## alpha-CaAlF5 (C2/c), (11-2) surface, ending in F over F and F, from the bulk band edges
HSE06 hybrid DFT results
IP: 10.51 eV

## strontium magnesium tungstate (No. 87), (100) facet, outermost layer O, subsurface O, from the bulk band edges
r2SCAN meta-GGA results
IP: 6.56 eV